DFT results

| formula | space group | case | method | result |
|---|---|---|---|---|
| Ca6Sn2NF | No. 225 | temperature: 600, bands: hse06, carriers: holes, doping: 19 | AMSET without the carriers' screening of phonons (r2SCAN's bands fitted to HSE06's, with spin-orbit coupling) | AMSET-calculated hole mobility μ_h at 600 K 126 cm² V⁻¹ s⁻¹; AMSET hole mobility along the second-best axis at 600 K 126 cm² V⁻¹ s⁻¹; POP share of the total hole scattering rate at 600 K (pure crystal) 98 %; polar optical phonon scattering rate of holes in the pure crystal at 600 K 69.9 per ps; μ_p from AMSET at 600 K and 10¹⁹ holes/cm³ 106 cm² V⁻¹ s⁻¹; hole conductivity σ_p from AMSET (10¹⁹ holes/cm³, 600 K) 170 S/cm |
| Ca3SnSe4 | No. 166 | temperature: 600, bands: hse06, carriers: holes, doping: 19 | AMSET without the carriers' screening of phonons (r2SCAN's bands fitted to HSE06's, with spin-orbit coupling) | AMSET-calculated hole mobility μ_h at 600 K 3 cm² V⁻¹ s⁻¹; AMSET hole mobility along the second-best axis at 600 K 2 cm² V⁻¹ s⁻¹; POP share of the total hole scattering rate at 600 K (pure crystal) 100 %; polar optical phonon scattering rate of holes in the pure crystal at 600 K 586.4 per ps; μ_p from AMSET at 600 K and 10¹⁹ holes/cm³ 3 cm² V⁻¹ s⁻¹; hole conductivity σ_p from AMSET (10¹⁹ holes/cm³, 600 K) 4 S/cm |
| ordered CdSe0.25S0.75 | No. 31 | - | AMSET without the carriers' screening of phonons (r2SCAN's bands fitted to HSE06's, with spin-orbit coupling) | AMSET-calculated hole mobility μ_h at 600 K 5 cm² V⁻¹ s⁻¹; AMSET-calculated p-type power factor maximized over carrier concentration at 600 K 7.6 μW/(cm K²); thermoelectric power from AMSET for 10¹⁹ holes/cm³ at 600 K 446 μV/K; figure of merit zT at 600 K and optimal hole doping, using an assumed value of κ_l 0.31; AMSET hole mobility along the second-best axis at 600 K 5 cm² V⁻¹ s⁻¹; polar optical phonon scattering rate of holes in the pure crystal at 600 K 247.6 per ps |
| CaCd2S3 | No. 44 | - | AMSET without the carriers' screening of phonons (r2SCAN's bands fitted to HSE06's, with spin-orbit coupling) | AMSET-calculated hole mobility μ_h at 600 K 2 cm² V⁻¹ s⁻¹; AMSET-calculated p-type power factor maximized over carrier concentration at 600 K 6.1 μW/(cm K²); thermoelectric power from AMSET for 10¹⁹ holes/cm³ at 600 K 534 μV/K; figure of merit zT at 600 K and optimal hole doping, using an assumed value of κ_l 0.30; AMSET hole mobility along the second-best axis at 600 K 1 cm² V⁻¹ s⁻¹; polar optical phonon scattering rate of holes in the pure crystal at 600 K 394.8 per ps |
| Cu2MgSiSe2S2 | No. 5 | - | AMSET without the carriers' screening of phonons (r2SCAN's bands fitted to HSE06's, with spin-orbit coupling) | AMSET-calculated hole mobility μ_h at 600 K 9 cm² V⁻¹ s⁻¹; AMSET-calculated p-type power factor maximized over carrier concentration at 600 K 18.8 μW/(cm K²); thermoelectric power from AMSET for 10¹⁹ holes/cm³ at 600 K 507 μV/K; figure of merit zT at 600 K and optimal hole doping, using an assumed value of κ_l 0.65; AMSET hole mobility along the second-best axis at 600 K 10 cm² V⁻¹ s⁻¹; polar optical phonon scattering rate of holes in the pure crystal at 600 K 139.9 per ps |
| Ag2ZnSiO4 | No. 7 | - | AMSET without the carriers' screening of phonons (r2SCAN's bands fitted to HSE06's, with spin-orbit coupling) | AMSET-calculated hole mobility μ_h at 600 K 0.0 cm² V⁻¹ s⁻¹; AMSET-calculated p-type power factor maximized over carrier concentration at 600 K 1.6 μW/(cm K²); thermoelectric power from AMSET for 10¹⁹ holes/cm³ at 600 K 606 μV/K; figure of merit zT at 600 K and optimal hole doping, using an assumed value of κ_l 0.09; AMSET hole mobility along the second-best axis at 600 K 0.0 cm² V⁻¹ s⁻¹; polar optical phonon scattering rate of holes in the pure crystal at 600 K 738.4 per ps |
| SrZnOSe | No. 186 | temperature: 600, bands: hse06, carriers: holes, doping: 19 | AMSET without the carriers' screening of phonons (r2SCAN's bands fitted to HSE06's, without spin-orbit coupling) | AMSET-calculated hole mobility μ_h at 600 K 5 cm² V⁻¹ s⁻¹; AMSET hole mobility along the second-best axis at 600 K 6 cm² V⁻¹ s⁻¹; POP share of the total hole scattering rate at 600 K (pure crystal) 96 %; polar optical phonon scattering rate of holes in the pure crystal at 600 K 379.9 per ps; μ_p from AMSET at 600 K and 10¹⁹ holes/cm³ 4 cm² V⁻¹ s⁻¹; hole conductivity σ_p from AMSET (10¹⁹ holes/cm³, 600 K) 7 S/cm |
| ordered CdTe0.5Se0.5 | No. 115 | - | AMSET without the carriers' screening of phonons (r2SCAN's bands fitted to HSE06's, with spin-orbit coupling) | AMSET-calculated hole mobility μ_h at 600 K 18 cm² V⁻¹ s⁻¹; AMSET-calculated p-type power factor maximized over carrier concentration at 600 K 9.1 μW/(cm K²); thermoelectric power from AMSET for 10¹⁹ holes/cm³ at 600 K 369 μV/K; figure of merit zT at 600 K and optimal hole doping, using an assumed value of κ_l 0.38; AMSET hole mobility along the second-best axis at 600 K 19 cm² V⁻¹ s⁻¹; polar optical phonon scattering rate of holes in the pure crystal at 600 K 144.6 per ps |